Task: estimate the r²SCAN+rVV10 result for CsLiAuSb (space group R3m, no. 160).
Answer: N_5d(EF) of Au in states/(eV·Au atom) 0.013, N_5s(EF) of Sb in states/(eV·Sb atom) 0.001 and N_5p(EF) of Sb in states/(eV·Sb atom) 0.055